Computed values

* Sn3Rh2Co4Ti3 [I4/mmm]: r2SCAN site magnetic moment (max.) 1.41 Bohr magnetons, magnetic polarization J 0.40 T, abs(P(E_F)) 91 %, min(E_non-FM) − E_FM 16 meV per magnetic atom
* CrGeO4 [Cmmm]: r²SCAN+U site magnetic moment (max.) 1.91 Bohr magnetons, magnetic polarization J 0.41 T, abs(P(E_F)) 100 %, min(E_non-FM) − E_FM 23 meV per magnetic atom
* Ir2NiScB [P4/mbm]: r2SCAN site magnetic moment (max.) 0.95 Bohr magnetons, magnetic polarization J 0.17 T, abs(P(E_F)) 1 %, min(E_non-FM) − E_FM 24 meV per magnetic atom
* TiVF6 [R-3]: r²SCAN+U site magnetic moment (max.) 2.11 Bohr magnetons, magnetic polarization J 0.32 T, min(E_non-FM) − E_FM 8.3 meV per magnetic atom